Calculated properties

Formula	System	Theory	Remark	Length of the breaking C-H bond in the transition state [angstrom]	Transition-state imaginary-mode wavenumber with immobile slab atoms, sign dropped [cm^-1]	Total net Bader charge of the adsorbed species in the TS geometry [e]	ΔZPE‡ (forward) [eV]
the reaction Ru(chd)(CO)3* → Ru(cyclo[CH2CHCHCHCHCH])(CO)3* + H* on Ru(0001) precovered with 5.0 O per nm²	1.59 nm² cell, chd: 1,3-cyclohexadiene	rev-vdW-DF2	the barrier may be too high, as the path starts above the reactants' lowest state	1.41	548	-0.68	-0.18
reaction tmeda* → CH3N(CH3)CH2CHN(CH3)CH3* + H* on Ni(111)	tmeda: tetramethylethylenediamine	rev-vdW-DF2	-	1.61	812	0.08	-0.21